We ran r2SCAN molecular dynamics on the recoil ejection of F from the surface of fluorinated monoclinic HfO2(001), with 7.6 bridging F per nm², then modified (added HF: 0.9 per nm²) (kick along the outward normal to the F atom, which has 1 F-Hf bond to the surface and is outermost, 1.06 nm² cell at 0 K, one trajectory after a recoil of 8.155 eV) (remark: the fragment may still share charge with the slab where its flight was stopped) and found that its atomic-sphere magnetic moment of the F at t = 58.06 fs is 0.33 μB.